First-principles data

Sn diffusion along the (11-21)[1-100] symmetric tilt grain boundary in hcp Ru was studied in RPBE (remark: the same calculation in r2SCAN missed its lab check), where its segregation energy, E_seg, with respect to the most stable bulk site in Ru (negative for attraction) equals -0.50 eV.